Calculated properties

PET-OMAD-S+D3(BJ) (machine-learned potential) run on WMo3S8 (P-6m2, #187), -0.75% [11-20] uniaxial strain finished: energy relative to the unstrained structure = 0.645 meV/atom, applied uniaxial stress (σ > 0 for tension) = -1.717 GPa
PBEsol run on GeSnO4 (Cmmm, #65) finished: wavenumber of the lowest-lying optical phonon at the Brillouin zone centre (negative if imaginary) = 116.3 cm^-1
LDA run on Mo2SSe3 (Imm2, #44), +2% (010) biaxial strain, out-of-plane dimension fixed finished: electron effective mass = 0.62 m0
PBE+D3(BJ) run on demicheleite-(Br) (bismuth sulfobromide), biaxial ε∥ = -1%, (010) plane finished: hole effective mass mh* harmonically averaged over directions = 0.868 m0
PBE run on Mg2TiGeO6 (R3, #146), biaxial ε∥ = +1.6%, (0001) plane finished: a = 5.144 Å, c-axis lattice parameter = 13.79 Å, crystallographic density Dx = 4.181 g/cm³, mean nearest-neighbour distance = 1.933 Å, shortest Ge–neighbor distance in the first coordination shell = 1.883 Å, d_max from Ge to its first coordination shell = 2.032 Å
PET-OMat-S (machine-learned potential) run on La3FeAl2O9 (P4/mmm, #123) finished: average volume per atom = 11.2 A^3/atom
PBEsol run on HfTiS4 (I-4m2), at 5 GPa finished: average volume per atom = 19.1 A^3/atom
PBEsol run on Ba2LaTi3O8 (P4/mmm) (remark: doubtful: it includes the strain energy of another functional's geometry) finished: ΔHf = -3.12 eV per atom